Within RPBE on rescaled r²SCAN geometries, the V_Mo–Cl complex in cubic Mo<sub>3</sub>Si (space group Pm-3n) (Cl adjacent to 6 Mo and 3 Si) (remark: not checked against measurements) is found to have a binding energy of interstitial Cl to the vacancy (positive if they attract, without zero-point energy) of 5.48 eV and a binding energy of interstitial Cl to the vacancy (positive if they attract, with zero-point energy from r2SCAN) of 5.50 eV.

The V_Si–Cl complex in orthorhombic Ni<sub>2</sub>Si (space group Pnma) (nearest neighbors of Cl: 9 Ni) was studied in r²SCAN+rVV10 on rescaled r²SCAN geometries (remark: not checked against measurements; the small cell strains the interstitial, raising its energy), where its binding energy of interstitial Cl to the vacancy (positive if they attract, without zero-point energy) equals 4.47 eV and its binding energy of interstitial Cl to the vacancy (positive if they attract, with zero-point energy from r2SCAN) equals 4.49 eV.

Within PBEsol on rescaled r²SCAN geometries, the V_O–Cl complex in tetragonal IrO<sub>2</sub> (space group P4<sub>2</sub>/mnm) (Cl adjacent to 3 Ir and 5 O) (remark: not checked against measurements) is found to have a binding energy of interstitial Cl to the vacancy (positive if they attract, without zero-point energy) of 6.41 eV and a binding energy of interstitial Cl to the vacancy (positive if they attract, with zero-point energy from r2SCAN) of 6.41 eV.

The V_Hf–Cl complex in hexagonal HfB<sub>2</sub> (space group P6/mmm) (Cl adjacent to 4 B and 2 Hf) was studied in PBEsol on rescaled r²SCAN geometries (remark: not checked against measurements), where its binding energy of interstitial Cl to the vacancy (positive if they attract, without zero-point energy) equals 7.85 eV and its binding energy of interstitial Cl to the vacancy (positive if they attract, with zero-point energy from r2SCAN) equals 7.90 eV.